DFT results

At the rVV10 level, Ta$_2$W$_2$S$_7$Se (P3m1) shows a formation energy from the elements of -0.81 eV/atom.
At the PBEsol level, Ag3TlBi2O6 (C2/m) shows a formation energy from the elements of -0.66 eV/atom.
At the r2SCAN+D3(BJ)-ATM level, B3AlPSb3 (R3m) shows a formation energy from the elements of 0.31 eV/atom.
According to HSE06, Co$_4$PtNi (P6/mmm) has a formation energy from the elements of -0.23 eV/atom.
At the MACE-MPA-0 (machine-learned potential) level, Y$_2$In$_2$GaN$_5$ (R-3m) shows a formation energy from the elements of -0.55 eV/atom.
At the SCAN level, LaCuO$_2$ (P6$_3$/mmc) (remark: doubtful: it includes the strain energy of another functional's geometry) shows a formation energy from the elements of -2.59 eV/atom.
At the HSE06 level, In4NP2As (R3m) shows a formation energy from the elements of -0.07 eV/atom.
At the r2SCAN+SOC level, Pd$_3$Sn$_4$ (C2/m) (remark: doubtful: it includes the strain energy of another functional's geometry) shows a formation energy from the elements of -0.42 eV/atom.
According to PBEsol, CuIn3As2Se2 (P-4m2) has a formation energy from the elements of -0.29 eV/atom.
According to r2SCAN, BaYPd$_2$Ga$_2$ (P-3m1) has a formation energy from the elements of -0.80 eV/atom.
According to MACE-MPA-0 (machine-learned potential), Ge$_3$Pb$_2$C$_3$ (Fmm2) has a formation energy from the elements of 0.84 eV/atom.
According to r2SCAN+D3(BJ)-ATM, Sr3Sc2O5S (P4/mmm) has a formation energy from the elements of -3.33 eV/atom.
According to r2SCAN+SOC, YRuSi (P-6m2) has a formation energy from the elements of -0.70 eV/atom.
At the LDA level, In$_2$AlGaAs$_2$Sb$_2$ (Pm) shows a formation energy from the elements of -0.19 eV/atom.
According to PBEsol, epsilon-Bi2O3 (Pccn) has a formation energy from the elements of -1.23 eV/atom. Measurements on Bi2O3 (monoclinic, P21/c) find a formation enthalpy of -1.19 eV/atom (298 K).
According to r2SCAN, BeZnTeSe (P1) has a formation energy from the elements of -0.63 eV/atom.
According to MS-B86bl, SrCaIr$_2$Fe$_2$Ge$_4$ (C222) (remark: doubtful: it includes the strain energy of another functional's geometry) has a formation energy from the elements of -0.44 eV/atom.
According to r2SCAN, Mg$_2$Zn$_3$O$_5$ (R3m) has a formation energy from the elements of -2.11 eV/atom.
At the HSE06 level, MnAlTe (F-43m) (remark: not the ground state) shows a formation energy from the elements of 0.33 eV/atom.
According to RPA@PBEsol, RhCoP (F-43m) (remark: doubtful: it includes the strain energy of another functional's geometry) has a formation energy from the elements of -0.51 eV/atom.
According to PBEsol, KZn2BSe3Cl2 (#155) has a formation energy from the elements of -0.78 eV/atom.
According to N12, Ag2HgSnTe4 (I-42m) has a formation energy from the elements of -0.13 eV/atom.
At the RPA@r2SCAN level, MoAu$_4$ (R-3m) shows a formation energy from the elements of 0.13 eV/atom.
At the r2SCAN level, BaMoBiO6 (P312) shows a formation energy from the elements of -2.01 eV/atom.
According to OFR2, CoNi$_2$Ga$_3$ (P4/mmm) has a formation energy from the elements of -0.33 eV/atom.
At the PET-OMat-S (machine-learned potential) level, Ba$_2$Ag (Amm2) shows a formation energy from the elements of -0.14 eV/atom.
At the RPA@r2SCAN level, BaCu$_2$Al (R-3m) shows a formation energy from the elements of -0.21 eV/atom.
According to BEEF-vdW, CaCu$_2$Ga$_3$ (P6/mmm) has a formation energy from the elements of -0.29 eV/atom.
At the PBEsol+D3(BJ) level, Al$_8$Ge (I4/mmm) (remark: doubtful: it includes the strain energy of another functional's geometry) shows a formation energy from the elements of 0.02 eV/atom.
According to AM05, YZrFeAl$_3$ (R3m) has a formation energy from the elements of -0.40 eV/atom.
At the PBEsol level, Ti$_3$Ta$_2$NbFe$_3$Ru$_3$ (Cmm2) shows a formation energy from the elements of -0.41 eV/atom.
According to MACE-MPA-0 (machine-learned potential), KNaLiAs (R3m) has a formation energy from the elements of -0.45 eV/atom.